The (10-10) facet of LiMg2 [R32] (7.9 Å film) was studied in PBE, where its surface energy equals 0.69 J/m2. The (10-10) facet of HfNi2Sb [P63/mmc] (7.3 Å film) was studied in PET-OMat-S (machine-learned potential), where its surface energy equals 1.85 J/m2. Within MACE-MPA-0 (machine-learned potential), the (110) facet of NiIn4 [Ccce] (11.1 Å film) is found to have a surface energy of 0.57 J/m2. The (010) facet of ZrTiSi2 [P21/m] (7.4 Å film) was studied in PBE (remark: doubtful: it includes the strain energy of another functional's geometry), where its surface energy equals 1.82 J/m2. Within r2SCAN, the (001) facet of Co2GeSi [P21] (17.9 Å film) is found to have a surface energy of 2.01 J/m2. The (11-20) surface of ZnGeN2 [R3m] (6.4 Å film) was studied in PBE, where its surface energy equals 1.08 J/m2. The (001) facet of orthorhombic PtSi (11.8 Å film) was studied in PBE (remark: doubtful: it includes the strain energy of another functional's geometry), where its surface energy equals 1.47 J/m2. Within PW91, the (110) surface of LaVN2F2 [Imma] (5.3 Å film) is found to have a surface energy of 0.60 J/m2. The (010) facet of In4P3As [Cm] (8.4 Å film) was studied in PBEsol, where its surface energy equals 0.57 J/m2. Within CHGNet 0.3.0 (machine-learned potential), the (0001) surface of TaGe2 [P6222] (11.4 Å film) is found to have a surface energy of 0.75 J/m2. The (010) surface of C54 TiSi2 [Fddd] (6.2 Å film) was studied in PET-MAD-S 1.6 (machine-learned potential), where its surface energy equals 1.99 J/m2. The (010) surface of In4AlP3As2 [Cm] (4.2 Å film) was studied in PBEsol, where its surface energy equals 0.57 J/m2. The (11-20) facet of MoRh [P-6m2] (8.2 Å film) was studied in PBE (remark: doubtful: it includes the strain energy of another functional's geometry), where its surface energy equals 2.68 J/m2. The (100) facet of CuMnAs [P4/nmm] (3.5 Å film) was studied in PBEsol (remark: not the ground state), where its surface energy equals 1.13 J/m2. Within LDA, the (10-10) facet of NiAs-type SnCu (7.1 Å film) is found to have a surface energy of 1.08 J/m2. The (100) facet of Ti2SeS [Imm2] (4.9 Å film) was studied in PBEsol, where its surface energy equals 1.48 J/m2.